Computed values

Task: estimate the DFT (r2SCAN) result for an O atom (bonded to 4 In; 3.49 Å from the defect) at interstitial H (charge -1; as a hydroxyl; nearest metals In at 2.8 Å, In at 2.9 Å, Ga at 2.9 Å, In at 3.0 Å and In at 3.1 Å) in a-InGaO (In:Ga = 2:1) (remark: not checked against measurements; a learned potential made the glass; metals trap two of the electrons, and in HSE06 such forms are almost never as stable as charge +1; includes a lasting rearrangement of the glass; without the cell's charged background, about 0.2 eV higher per unit of positive charge; with the core hole its sign may differ).
Answer: initial-state contribution to the O 1s binding energy shift from the average over O atoms in the defect-free film 0.04 eV and defect-induced initial-state shift in the O 1s binding energy of the same atom 0.08 eV

Task: estimate the DFT (r2SCAN) result for an O atom (bonded to 4 Zn; 3.42 Å from the defect) at an O vacancy (charge 0; the missing O was bonded to 2 In and 2 Zn; nearest metals In at 1.3 Å, Zn at 2.1 Å, In at 2.4 Å, Zn at 3.1 Å and Zn at 3.1 Å) in amorphous In-Ga-Zn-O (In:Ga:Zn = 2:1:3) (remark: not checked against measurements; a learned potential made the glass; with the core hole its sign may differ).
Answer: initial-state contribution to the O 1s binding energy shift from the average over O atoms in the defect-free film 0.63 eV and defect-induced initial-state shift in the O 1s binding energy of the same atom 0.16 eV

Q: What does DFT (r2SCAN) give for an O atom (bonded to 3 Ga; to 3 Ga and 1 Zn without the defect; 2.93 Å from the defect) at interstitial H (charge -1; as H on metal; nearest metals Ga at 1.5 Å, Zn at 2.3 Å, Ga at 3.1 Å, Ga at 3.2 Å and Ga at 3.2 Å) in amorphous In-Ga-Zn oxide (In:Ga:Zn = 1:2:1) (remark: not checked against measurements; a learned potential made the glass; usually not the lowest form at this charge; without the cell's charged background, about 0.2 eV higher per unit of positive charge; with the core hole its sign may differ)?
A: The initial-state contribution to the O 1s binding energy shift from the average over O atoms in the defect-free film is 0.49 eV and the defect-induced initial-state shift in the O 1s binding energy of the same atom is 0.54 eV.

Q: What does DFT (r2SCAN) give for an O atom (bonded to 2 In and 1 Zn; 3.73 Å from the defect) at an O vacancy holding one H (charge -1; as H on metal; the missing O was bonded to 3 In and 1 Zn; nearest metals In at 2.1 Å, In at 2.1 Å, In at 2.4 Å, Zn at 2.4 Å and Zn at 3.0 Å) in amorphous InGaZnO4 (a-InGaZnO4) (remark: not checked against measurements; a learned potential made the glass; it may ionize in a larger cell; metals trap two of the electrons, and in HSE06 such forms are almost never as stable as charge +1; without the cell's charged background, about 0.2 eV higher per unit of positive charge; with the core hole its sign may differ)?
A: The initial-state contribution to the O 1s binding energy shift from the average over O atoms in the defect-free film is -0.86 eV and the defect-induced initial-state shift in the O 1s binding energy of the same atom is -0.25 eV.